HSE06 predicts that Sr2TaMoO6 [Fm-3m] has a calculated least direct gap of 1.90 eV. HSE06 predicts that RbBSe3 [P21/c] has a calculated band gap of 2.50 eV. r2SCAN gives YMgPd$_4$Ga$_2$ [P4/mmm] a permittivity at 633 nm (ε1) of -2.8 and a permittivity at 633 nm (ε2) of 10. r2SCAN+U+rVV10 gives CsMnIn$_2$Cl$_5$ [I4/mcm] a largest spin moment within a sphere of 4.31 μB. r2SCAN predicts that LaGdZn2As2O2 [P4mm] has an electrons per atom (filled shells, Gd 4f) of 7.1, a band centre from the valence band top (filled shells, Gd 4f) of -4.94 eV, an electrons per atom (filled shells, Zn 3d) of 10, a band centre from the valence band top (filled shells, Zn 3d) of -7.43 eV, an electrons per atom (filled shells, As 4s) of 1.7 and a band centre from the valence band top (filled shells, As 4s) of -10.78 eV. r2SCAN gives CaSn$_3$O(PO$_4$)$_3$ [P2$_1$/m] a mean Bader basin volume (Ca) of 13.4 Å³, a mean Bader basin volume (Sn) of 16.0 Å³, a mean Bader basin volume (P) of 2.9 Å³ and a mean Bader basin volume (O) of 16.2 Å³. r2SCAN predicts that Ba$_6$PtAg [P$\bar{3}$1c] has an elastic constant (C11) of 22.5 GPa, an elastic constant (C12) of 8.1 GPa, an elastic constant (C13) of 6.9 GPa, an elastic constant (C33) of 25.4 GPa, an elastic constant (C44) of 5.2 GPa and an elastic constant (C15) of -1.6 GPa. r2SCAN+U predicts that Ni$_2$InTaO$_6$ [R3] has a mean Bader charge (Ni) of 1.32 e, a mean Bader charge (In) of 2.01 e, a mean Bader charge (Ta) of 3.02 e and a mean Bader charge (O) of -1.28 e. r2SCAN+rVV10 predicts that KPd$_2$Se$_3$ [R$\bar{3}$m] has an electrons per atom (filled shells, K 3p) of 6.0, a band centre from the valence band top (filled shells, K 3p) of -13.80 eV, an electrons per atom (filled shells, Pd 4d) of 8.9, a band centre from the valence band top (filled shells, Pd 4d) of -2.62 eV, an electrons per atom (filled shells, Se 4p) of 4.5 and a band centre from the valence band top (filled shells, Se 4p) of -2.59 eV. r2SCAN predicts that NiAu$_2$Zn$_3$ [P4/mmm] has an energy of formation of -0.22 eV/atom. r2SCAN+rVV10 predicts that Cs$_2$KLaCl$_6$ [P2$_1$/c] has an energy above hull of 26 meV/atom, a cohesive energy of 4.01 eV/atom and a density of 3.05 g/cm³. r2SCAN gives HfTiZnAl [P4mm] a field gradient Vzz (Hf) of 9.61 ×10²¹ V/m², a field gradient's asymmetry (Hf) of 0.00, a quadrupole coupling size (Hf) of 783 MHz, a highest NQR line (Hf) of 168 MHz, a field gradient Vzz (Ti) of 1.47 ×10²¹ V/m² and a field gradient's asymmetry (Ti) of 0.00.